First-principles data

Compound, Symmetry, System, Method, Remark, Result
exchange reaction WBr₅(g) + SiH₂I₂(g) → WBr₄I(g) + SiH₂BrI(g), -, -, r2SCAN-D4//ωB97X-D3(BJ), not checked against measurements; strong spin-orbit coupling is left out, enthalpy change of the reaction at 298 K -8.2 kJ mol⁻¹
O vacancy in the near-interface region of SiO₂ on polar-face 4H-SiC, -, "5.2 Å into the amorphous SiO2 from interface 1, the Si face, (0001), of 4H-SiC against SiO2, total charge 0, reaction: Si-Si + a free H atom → Si• + H-Si, or a bridge of H", LC-ωPBE, "one path at one site in one model; more than one step, with one saddle converged; not checked against measurements", saddle-point energy relative to the neutral site and a free H atom 0.15 eV
the reaction Si2Cl6* → 2 SiCl3* on Ni-terminated δ-Ni2Si(100) (axes b < a < c) precovered with 3.8 CO per nm², -, 1.05 nm² cell, harmonic transition-state theory on RPBE//rev-vdW-DF2, "the layer rearranges into a higher form than its reference, and a lower one may exist; DFT didn't follow the whole path; may be too fast, as any rise to the separated fragments isn't counted; the reactant is unbound in this method, so this means little", log10 of the forward rate constant in s⁻¹ at 200 °C -15.2; log10 of the forward rate constant in s⁻¹ at 300 °C -10.4; log10 of the forward rate constant in s⁻¹ at 400 °C -7.0
monoclinic ZrO₂, -, "C substitutional on O adjacent to a Sr substitutional on Zr, charge -1, spin 1/2, on the O site with 3 Zr at a mean 2.09 Å, about C1 symmetry, nucleus: Zr with 6 O at 2.04 to 2.32 Å and 1 C at 2.27 Å, 2.27 Å from the atom with the most spin", r2SCAN on HSE06 geometries, the isotropic part is numerically unsure by about 3 MHz; the isotropic part lacks core polarization; in a test radical the isotropic part was over 25% off the all-electron value, ⁹¹Zr isotropic hyperfine coupling constant 15.9 MHz
4H-SiC, -, "Cl substitutional on C adjacent to an interstitial F atom, 4H polytype, charge -1, spin 1/2, on the hexagonal site of C, about C1 symmetry, nucleus: Si with 4 C at 1.88 to 1.90 Å and 1 Si at 2.64 Å, 2.64 Å from the atom with the most spin", r2SCAN on HSE06 geometries, -, site spin magnetisation (Voronoi-cell integration) 0.054 electrons
orthorhombic HfO₂ (hafnium oxide), "Pca2₁, no. 29", "Y substitutional on Hf adjacent to an O vacancy, charge 0, spin 1/2, on the O site with 3 Hf at a mean 2.10 Å, about C1 symmetry, nucleus: O with 3 Hf at 2.07 to 2.16 Å and 1 Y at 3.01 Å, 4.76 Å from the atom with the most spin", r2SCAN on HSE06 geometries, "the electron may be partly the host's own; the sign means little, as η is near 1", electric quadrupole interaction constant eQV_zz/h of O-17 1.24 MHz
otherwise hydrogen-covered (110) surface of silicon, -, "reaction GeCl3* + H* → GeCl2* + HCl(g) (elimination from an adsorbed fragment; the group's Cl leaves with the other site's H) at two bonded surface atoms (Si-GeCl3 and Si-H), 1.25 nm² supercell", r2SCAN+rVV10, -, "difference in surface-normal dipole per cell, reacted surface without any gaseous product minus the step's starting surface (positive towards the vacuum) 0.08 e Å"
"C54-TiSi₂(001), restructured from the clean surface, after adsorbing 0.6 Br per nm²", -, 1.57 nm² surface cell, r2SCAN+rVV10, "a rebuilt layer, which a real surface needn't reach", broken backbonds per supercell 5
cubic Ir, "Fm3̄m, no. 225", "step running along the [11̄2] direction on the (110) facet, 11-fold coordinated Ir atom (neighbors within 3.25 Å) on the stepped (5 3 1̄) surface with 4.4 Å wide terraces and unreconstructed single-layer steps", PBEsol, -, atomic shift from the bulk-truncated position perpendicular to the vicinal plane (positive toward the vacuum) 0.02 Å; average bond length change relative to bulk -0.5 %; centroid of the occupied d-projected DOS with respect to EF -3.67 eV
alpha-quartz SiO₂, -, "Ge substitutional on Si adjacent to an interstitial Na atom, charge 0, spin 1/2, about C1 symmetry, nucleus: O with 1 Si at 1.60 Å, 1 Ge at 1.84 Å and 1 Na at 2.34 Å, 1.84 Å from the atom with the most spin", HSE06, this charge is never the stable one, principal component of A(¹⁷O) with the smallest absolute value -16.8 MHz; intermediate-magnitude principal value of the ¹⁷O hyperfine tensor -16.9 MHz; largest-magnitude principal value of the ¹⁷O hyperfine tensor -29.8 MHz; core-polarisation term of the isotropic ¹⁷O HFCC 2.82 MHz
amorphous 10:1:1 indium-gallium-zinc oxide, -, "O atom (bonded to 3 In; 2.92 Å from the defect) at interstitial H (charge -1; as a hydroxyl; nearest metals Ga at 2.5 Å, In at 2.7 Å, In at 2.9 Å, In at 2.9 Å and In at 2.9 Å)", LAK on r2SCAN geometries, "such values missed their lab check; a learned potential made the glass; metals trap two of the electrons, and in HSE06 such forms are almost never as stable as charge +1", oxygen-17 quadrupolar coupling C_Q 3.38 MHz
h-BN, "P6₃/mmc, no. 194", "Al substitutional on B adjacent to an O substitutional on N, at the measured lattice, charge +1, atom: O with 2 B at 1.45 Å and 1 Al at 1.79 Å, part of the defect", PBEsol ΔSCF on r2SCAN geometries, such values missed their lab check, O 1s core-level shift with respect to O_N in the +1 charge state -1.03 eV
prereaction complex for the ligand exchange TaH₂F₃(g) + SiH₄(g) → TaH₃F₂(g) + SiH₃F(g), -, total electron spin 0, r2SCAN-D4//ωB97X-D3(BJ), not checked against measurements, enthalpy relative to the separated reactants at 298 K -34.3 kJ mol⁻¹
monoclinic BiSbTe₃, "P2/m, no. 10", "Pt substitutional on Bi, ordered compound, μi set to the pure elements", rev-vdW-DF2 with HSE06 band edges, an unsure finite-size correction; not checked against measurements, formation energy ΔEf with the Fermi level at the center of the bandgap 0.71 eV; most stable charge state with the Fermi level at midgap 1 e
rutile TiO₂, "P4₂/mnm, no. 136", "Rh substitutional on Ti, charge +2, spin 3/2, about C2 symmetry, nucleus: Rh with 6 O at 1.82 to 1.97 Å, part of the defect and with the most spin", DD-PBE0 on HSE06 geometries, "transition-metal guests' couplings missed their lab check; the ground state is unsure; the orbital term is left out, and may be large", isotropic ¹⁰³Rh hyperfine coupling a 28.2 MHz; anisotropic ¹⁰³Rh hyperfine constant b (A∥ = a + 2b) 1.43 MHz
gas-phase protolysis Ir(EtCp)(CO)2 + HCOOH → Ir(HCOO)(CO)2 + EtCpH, -, EtCpH: 1-ethylcyclopentadiene, ωB97M-V//ωB97X-D3(BJ), this method missed its lab check on transition metals' reaction enthalpies, "enthalpy change of the reaction at 298 K 69.3 kJ mol⁻¹; ΔG_rxn (100 °C, 1 bar) 68.0 kJ mol⁻¹; ΔG_rxn (200 °C, 1 bar) 67.2 kJ mol⁻¹; ΔG_rxn (300 °C, 1 bar) 66.3 kJ mol⁻¹; ΔG_rxn (400 °C, 1 bar) 65.4 kJ mol⁻¹"
amorphous In-Ga-Zn oxide (In:Ga:Zn = 2:1:3), -, "O atom (bonded to 2 Ga and 1 Zn; 3.60 Å from the defect) at interstitial H (charge -1; as a hydroxyl; nearest metals Zn at 2.5 Å, Zn at 2.5 Å, In at 2.7 Å, Ga at 2.7 Å and Zn at 3.2 Å)", r2SCAN, "such values missed their lab check; a learned potential made the glass; it may ionize in a larger cell; metals trap two of the electrons, and in HSE06 such forms are almost never as stable as charge +1", oxygen-17 quadrupolar coupling C_Q 5.73 MHz; EFG asymmetry parameter η 0.39
theta-Al2O3, C2/m, "vacancy of Al next to interstitial H, charge 0, spin 1, on the Al site with 4 O at a mean 1.77 Å, about C1 symmetry, nucleus: Al with 6 O at 1.85 to 2.02 Å, 1.9 Å from the atom with the most spin, mean of 2 alike", HSE06, the isotropic part lacks core polarization, isotropic hyperfine parameter a for ²⁷Al -12.0 MHz; ²⁷Al anisotropic hyperfine constant b (A∥ = a + 2b) 0.59 MHz
HfZrO₄ (hafnium zirconium oxide), "Pc, no. 7", "N substitutional on O adjacent to an Y substitutional on Hf, polar orthorhombic phase, Hf and Zr in alternate (001) planes, charge +3, spin 1/2, on the O site with 2 Hf and 1 Zr at a mean 2.11 Å, about C1 symmetry, nucleus: N with 2 O at 1.33 to 1.35 Å, 2 Zr at 2.26 to 2.74 Å and 1 Y at 2.34 Å, part of the defect and with the most spin", HSE06, -, local p-channel spin population (PAW-sphere projection) 0.396 electrons
"Al/MgO(100) (single adatom, bare surface)", -, -, r2SCAN+rVV10, -, "closest O separation at the diffusion saddle point (lowest-barrier hop) 2.41 Å; hTS of the easiest hop (zero at the clean surface's outermost atom) 2.05 Å; q_Bader(TS), lowest-barrier hop 0.06 e; size of the adatom's Hirshfeld spin moment at the activated state of the easiest hop 0.54 Bohr magnetons"
amorphous In-Zn mixed oxide with a molar In-to-Zn ratio of 1:2, -, "Zn atom (with a share of the trapped electrons; neighbours O at 1.90, 1.94 and 1.99 Å; nearest metal In at 2.54 Å; 2.31 Å from the defect) at interstitial H (charge -1; as a hydroxyl; nearest metals Zn at 2.3 Å, Zn at 2.5 Å, In at 2.6 Å, In at 2.6 Å and In at 2.8 Å)", r2SCAN, "a learned potential made the glass; it may ionize in a larger cell; metals trap two of the electrons, and in HSE06 such forms are almost never as stable as charge +1; includes a lasting rearrangement of the glass", "gain ΔNs in sphere-integrated s-state occupation, referenced to the same atom in the defect-free system 0.10"
O-site F dopant in amorphous InGaZnO (In/Ga/Zn = 5/1/3), -, "O site coordinated by one Ga (1.92 Å), one Zn (2.14 Å) and two In (2.26, 2.28 Å) in the pristine host", DD-PBE0, a learned potential made the glass; not checked against measurements; one site in one model; one of its charges may have a lower form, (+1/-1) thermodynamic transition level below the conduction band edge -0.60 eV
amorphous In-Ga-Zn oxide (In:Ga:Zn = 4:1:1), -, "O atom (neighbours In at 2.09 Å (which has 5 O), In at 2.10 Å (5 O), In at 2.13 Å (5 O), In at 2.26 Å (5 O); 2.72 Å from the defect) at an O vacancy (charge 0; the missing O was bonded to 3 In and 2 Zn; nearest metals In at 1.5 Å, In at 2.3 Å, In at 2.4 Å, Zn at 2.4 Å and Zn at 2.5 Å)", LAK ΔSCF on r2SCAN geometries, not checked against measurements; a learned potential made the glass, "O 1s chemical shift in binding energy, referenced to the average of all O sites in the defect-free film 0.54 eV"
otherwise clean InN(112̄0) surface, -, "reaction H2(g) + C2H5* → H* + C2H6(g) (exchange with a surface group; the molecule's H atom bonds to the surface group's C atom, and the rest of the molecule stays on the surface) at a surface In atom, adjacent N-H group, surface supercell of 1.40 nm²", r2SCAN+rVV10, -, "qB(reacting In, TS) 1.52 e; qB(reacting C, TS) -0.33 e"
uncovered W(100) substrate, -, "one impact of a neutral 25 eV He atom, impacting along the normal, in-plane distances 1.18 Å and 1.79 Å from two uppermost W atoms, at 0 K", r2SCAN molecular dynamics, "not checked against measurements; one trajectory, not a mean", number of slab bonds that remain broken 0.00
LiNbO3-type TaLiO₃, -, "Co substitutional on Ta, best-case growth conditions for incorporation, μ_Co = -1.77 eV and μ_Ta = -8.36 eV with the elemental standard states as zero", r2SCAN with HSE06 band edges, not checked against measurements, formation energy E_f of the defect with charge +4 for a Fermi level at the top of the valence band -1.33 eV; formation energy E_f of the defect with charge +3 for a Fermi level at the top of the valence band -0.33 eV; formation energy E_f of the defect with charge +2 for a Fermi level at the top of the valence band 1.03 eV; formation energy E_f of the defect with charge +1 for a Fermi level at the top of the valence band 2.04 eV; formation energy E_f of the defect with charge 0 for a Fermi level at the top of the valence band 3.45 eV; formation energy E_f of the defect with charge -1 for a Fermi level at the top of the valence band 5.06 eV
LaAlO₃ (amorphous), -, "reaction Al-O + NH3 → Al-NH2 + H-O of one molecule with one Al-O bond, one typical site, d(Al–O) = 1.81 Å, ∠Al–O–X = 94°, 97° and 158° to this bond, attacked Al coordination 4 O, leaving O coordination 2 Al + 2 La", r2SCAN+rVV10, not checked against measurements; a learned potential made the glass; other bonds change too; the search is unsure in glasses with a metal, reactant complex energy with respect to the isolated molecule and the empty glass 0.45 eV
Al3Sc, Pm-3m, "randomly placed Ni atoms on Al sites, 2.9 per 100 lattice sites, or 4% of the Al sites", r2SCAN on PBEsol geometries, -, estimated relative weight of Sc states in the Fermi-level PDOS 65 %; estimated relative weight of Al states in the Fermi-level PDOS 24 %; estimated relative weight of Ni states in the Fermi-level PDOS 11 %
elementary step N₂H₄* → NH₂NH* + H* over Ru(101̄5) in the presence of 1.8 adsorbed PhEt molecules per nm², -, "1.69 nm² cell, PhEt: ethylbenzene", r2SCAN+rVV10//rev-vdW-DF2, the same calculation in rev-vdW-DF2 missed its lab check on clean surfaces' barriers; any barrier to entering the layer is left out, transition-state energy relative to the gas-phase reactant -0.84 eV
gaseous ScCl3(PH3), -, name: trichloro(phosphine)scandium, binary-encounter-Bethe (BEB) theory on G0W0 levels//ωB97X-D3(BJ), not checked against measurements, electron-impact TICS at 12 eV 0.265 Å²; electron-impact TICS at 15 eV 3.12 Å²; electron-impact TICS at 20 eV 7.85 Å²; electron-impact TICS at 30 eV 13.9 Å²; electron-impact TICS at 50 eV 18.2 Å²; electron-impact TICS at 70 eV 18.7 Å²
reaction MoI₄* + SiCl₃* → MoI₃* + SiCl₃I* on Mo/Si-terminated tetragonal MoSi₂(110), -, -, harmonic transition-state theory on RPBE//rev-vdW-DF2, -, "log10(kf/s⁻¹) at 200 °C, per site at unit coverages 2.3; log10(kf/s⁻¹) at 300 °C, per site at unit coverages 4.1; log10(kf/s⁻¹) at 400 °C, per site at unit coverages 5.4; log10 of the reverse reaction rate per site in s⁻¹ at unit coverages and 300 °C 9.3"
Ni at the Rh(111)/TaN(0001) coincidence interface with N-terminated WC-type TaN, -, "solute replacing Rh, d = 0.8 Å from the interface plane, solute density 1/1.00 nm⁻², coincidence cell 16:13, twist 13.9°, ε(TaN) = 1.5%, 1.5%", r2SCAN, "not checked against measurements; an idealized interface, with no sites tried inside the TaN", "solute segregation energy, referenced to a substitutional site in bulk Rh (negative values favour segregation) -0.33 eV"